Calculated properties

1. amorphous phase of InGaZnO4 (3 K/ps quench), O atom (bonded to 1 Ga and 3 Zn; 3.42 Å from the defect) at an O vacancy (charge +2; the missing O was bonded to 2 In and 1 Ga; nearest metals In at 2.5 Å, In at 2.6 Å, Ga at 2.6 Å, Ga at 3.2 Å and Zn at 3.2 Å): DFT (r2SCAN) (remark: such values missed their lab check; a learned potential made the glass) electric quadrupole coupling constant C_Q of the O-17 nucleus -2.34 MHz, quadrupole asymmetry parameter η 0.81